First-principles data

Mg2PtO4 [Imma, No. 74], (211) face / r2SCAN+rVV10 / surface energy γ 1.87 J/m^2
AgHgSbSe2 [P21/m, No. 11], (110) face / r2SCAN+rVV10 (remark: perhaps lowered by a distortion) / surface energy γ 0.23 J/m^2
Hf2NiGa3 [Cm, No. 8], (31-1) face, nonmagnetic calculation / r2SCAN / surface energy γ 1.68 J/m^2
Sc4C5 [Pbam, No. 55], (211) face / r2SCAN / surface energy γ 1.45 J/m^2
NbCuGe [P4/nmm, No. 129], (111) face / r2SCAN / surface energy γ 1.54 J/m^2
ScSbTe3 [Pnma], (103) surface / r2SCAN+D4 / surface energy γ 0.25 J/m^2
CuAlP2S6 [R3, No. 146], (0001) face / r2SCAN+rVV10 / surface energy γ 0.16 J/m^2
tetragonal cuprous sulfide, (103) face / r2SCAN / surface energy γ 0.46 J/m^2
Ti4MoRe5 [P4/mmm, No. 123], (110) face / r2SCAN / surface energy γ 3.10 J/m^2
Bi3SbSe6 [P21/m, No. 11], (10-3) face / r2SCAN+rVV10 / surface energy γ 0.28 J/m^2
orthorhombic lanthanum titanium trioxide [Pnma, No. 62], (001) face / r2SCAN / surface energy γ 1.19 J/m^2
CaCu2O2 [P41212, No. 92], (001) face / r2SCAN / surface energy γ 0.98 J/m^2
Ba3MgTaNbO9 [P3m1, No. 156], (01-12) face / r2SCAN / surface energy γ 1.00 J/m^2
TiIrBe2 [Fm-3m, No. 225], (110) face / r2SCAN / surface energy γ 2.52 J/m^2
Y2Tl3 [P4/m, No. 83], (310) face / r2SCAN / surface energy γ 0.79 J/m^2
Y5SbSe4 [Immm], (010) surface / r2SCAN / surface energy γ 0.51 J/m^2
Co3InSn2 [P6/mmm, No. 191], (30-31) face / r2SCAN+rVV10 / surface energy γ 1.58 J/m^2
Sc3ZrCu2 [P4/mmm, No. 123], (110) face / r2SCAN / surface energy γ 1.38 J/m^2
strontium germanate [Pm-3m, No. 221], (210) face / r2SCAN / surface energy γ 1.11 J/m^2
Hf3RhO [Cmcm, No. 63], (130) face / r2SCAN / surface energy γ 1.80 J/m^2
Zr3ZnN [Cmcm], (010) surface / r2SCAN / surface energy γ 1.76 J/m^2
Zr3GaC2 [P63/mmc, No. 194], (10-11) face / r2SCAN / surface energy γ 2.09 J/m^2
Pr3Sn5 [Cmcm, No. 63], (001) face / r2SCAN / surface energy γ 0.67 J/m^2
Zr4SiC3 [P63/mmc, No. 194], (20-23) face / r2SCAN / surface energy γ 2.30 J/m^2
PbAl2Br8 [C2/m], (021) surface / r2SCAN+rVV10 / surface energy γ 0.16 J/m^2
BaCu2O2 [I41/amd, No. 141], (001) face / r2SCAN+U / surface energy γ 0.80 J/m^2
WC-type tungsten mononitride, (10-11) face / PBEsol / surface energy γ 1.78 J/m^2
Ag2InAlSe2S2 [C2, No. 5], (10-1) face / r2SCAN (remark: perhaps lowered by a distortion) / surface energy γ 0.58 J/m^2
Sc2Co [I4/mcm, No. 140], (321) face / r2SCAN / surface energy γ 1.31 J/m^2
Ag2HgSiSe4 [I-42m, No. 121], (105) face / r2SCAN+rVV10 / surface energy γ 0.45 J/m^2
Ca2Y2Al4O11 [Cm, No. 8], (100) face / r2SCAN / surface energy γ 1.44 J/m^2
Tb7Cu2Te2 [Imm2, No. 44], (011) face / r2SCAN / surface energy γ 0.79 J/m^2